Computed values

interstitial hydrogen in amorphous aluminum tin zinc oxide (Al:Sn:Zn = 1:2:4) by HSE06 (remark: a learned potential made the glass; probably too shallow; leaves out levels buried in the valence band) → site-to-site spread (SD) of the occupied H Kohn-Sham eigenvalue, charge state -1 0.31 eV
interstitial hydrogen in amorphous indium–gallium–tin–zinc oxide, In:Ga:Sn:Zn = 2:1:1:2 by DD-PBE0 (remark: a learned potential made the glass; leaves out levels buried in the valence band) → site-to-site spread (SD) of the occupied H Kohn-Sham eigenvalue, charge state -1 0.19 eV